Computed values

Compound & Symmetry & Theory & Formation enthalpy [eV/atom] \\
\hline
KAlSnS$_{4}$ & I-4 & r2SCAN+rVV10 & -1.03 \\
CsYMnSe3 & Cmcm & r2SCAN+rVV10 & -1.70 \\
Sr2RhPt3Bi4 & P-4m2 & r2SCAN+rVV10 & -0.56 \\
Na$_{4}$Au$_{2}$BiSb & Amm2 & r2SCAN+rVV10 & -0.46 \\
Ti$_{2}$PtGa$_{3}$ & P6$_{3}$/mmc & DFT (r2SCAN) & -0.63 \\
K2GaAs2 & P21/c & r2SCAN+rVV10 & -0.61 \\
Li$_{3}$Mg$_{2}$PuO$_{6}$ & C2/m & r2SCAN+U & -2.70 \\
ordered Cs$_{2}$Rb$_{0.5}$K$_{0.5}$As & P-6m2 & r2SCAN+rVV10 & -0.47 \\
NbV$_{5}$(PO$_{4}$)$_{6}$ & P1 & r2SCAN+U & -2.57 \\
MnCo$_{3}$Ga$_{4}$ & P4/mmm & DFT (r2SCAN) & -0.18 \\
Mn$_{5}$Co$_{6}$Sb & Immm & DFT (r2SCAN) & -0.14 \\
ZnGa2Se2S2 & P1 & DFT (r2SCAN) & -0.83 \\